First-principles data

We ran r²SCAN+rVV10 with HSE06 band edges on Fe on Sc's site in Sc2CF2 (space group P-3m1) (in the growth that favours it most) (remark: further charges may be stable) and found that its defect formation energy at mid-gap is 2.43 eV.
We ran r²SCAN+rVV10 with HSE06 band edges on the antimony vacancy (VSb) in SnSb2Te4 (space group R-3m) (Δμ at the growth limit of lowest defect ΔH_f) and found that its defect formation energy at mid-gap is -0.42 eV.
When the (010) facet of fenaksite (KNaFeSi4O10) (O (out of 3 O) termination above Si, 2 O (out of 3 O) and KO2) is calculated with r²SCAN+U, the surface energy per unit area is 0.58 J/m².
When a substitutionally disordered alloy of In1.5Sc0.5Si2O7 (space group C2/m) is calculated with r²SCAN, the mixing energy per atom (ΔE_mix) is 1.5 meV/atom, the regular solution parameter Ω is 0.045 eV per shared site, the D_calc is 4.61 g/cc and the V/V_Vegard − 1 is 0.1 %.
We ran HSE on a defect pair of niobium on the titanium site and the titanium vacancy (NbTi–VTi) in rutile (titanium dioxide) (remark: sensitive to the host's soft mode) and found that its pairing energy for Nb_{Ti}^+ + V_{Ti}^4- ⇌ (Nb_{Ti}–V_{Ti})^3- (positive = bound) is 0.32 eV.
We ran r²SCAN on the (001) surface of SrAg2GeSi (space group I4mm) (ending in Ge over Sr) and found that its vacuum work function is 4.67 eV.
When the (10-11) facet of Al8C3N4 (space group R-3m) (Al termination above N, Al, C, Al, N, Al and C) is calculated with r²SCAN, the outward shift δz of outer Al atoms with respect to mid-slab is -0.32 Å.
We ran r²SCAN on a defect pair of the tin vacancy and hydrogen at an interstitial site (V_{Sn}–H_{i}) in romarchite (tin monoxide) and found that its pairing energy for V_{Sn}^2- + H_{i}^+ ⇌ (V_{Sn}–H_{i})^- (positive = bound) is 1.72 eV.
When interstitial Sn in SrSnS3 (space group Pnma) is calculated with HSE (remark: further charges may be stable), the (4+/2+) transition level above the valence band is 0.43 eV and the (4+/2+) transition level below the conduction band is 1.18 eV.
When hydrogen at an interstitial site (H_{i}) in ordered Mg0.5Zn0.5Se (space group Pmn21) is calculated with HSE, the (+/-) transition level above the valence band is 1.72 eV and the (+/-) transition level below the conduction band is 1.29 eV.
When the (10-11) facet of NASICON-type BaTi4(PO4)6 (O termination above O, PO2 and Ti, from the bulk band edges) is calculated with HSE, the CBM depth below vacuum is 6.58 eV.
We ran r²SCAN on the (011) facet of La3B2N4 (space group Immm) (half a layer of La termination above N) and found that its outward shift δz of outer La atoms with respect to mid-slab is -0.17 Å.
When the (001) facet of LaPt2Cu3 (space group Cmmm) (LaCu2 termination above Pt2Cu) is calculated with r²SCAN, the vacuum work function is 3.87 eV.
When the (10-10) facet of CaRh3B2 (space group P6/mmm) (B termination above 2 Rh and, on the other side, CaRh termination above B) is calculated with r²SCAN, the γ_avg is 2.09 J/m² and the average of the principal surface stresses (mean of both faces, tension positive) is 0.3 N/m.
When the (010) facet of ordered Hf0.5Zr0.5O2 (space group P21/c) (2 O termination above HfZr) is calculated with r²SCAN, the mean tensile surface stress (τ_11 + τ_22)/2 is 0.7 N/m.
We ran r²SCAN with HSE06 band edges on interstitial Mg in monoclinic ZrO2 (space group P21/c) (in the growth that favours it most) (remark: further charges may be stable) and found that its defect formation energy at mid-gap is -0.44 eV.